Crystal & Symmetry & Case & Functional & Remark & Result \\
\hline
zinc blende aluminium arsenide & - & fluorine hopping between interstitial positions, 1- charge state & RPA+ on HSE06's orbitals & not checked against measurements & 3D migration barrier 1.40 eV \\
HoRh2Ge2 & I4/mmm, #139 & (001) surface, terminated by Ho over Ge and, on the other side, terminated by Ge over 2 Rh & r2SCAN & - & mean surface energy γ 1.27 J m-2; average tensile surface stress (τ11 + τ22)/2 -0.2 N/m \\
alpha-aluminum(III) oxide & - & nitrogen-on-oxygen substitution paired with a vacancy on the aluminum sublattice & r2SCAN & N_O–v_Al can rearrange into a lower defect; the host may rearrange around v_Al(+1); v_Al can rearrange into a lower defect & pairing energy (positive if bound) for N_{O}^••• + V_{Al}^• -> (N_{O}–V_{Al})^•••• 5.21 eV \\
TlCuHfSe3 & Cmcm, #63 & (041) surface, terminated by a half layer of HfSe2 over Se, from the bulk band edges & r2SCAN & - & IP 4.85 eV \\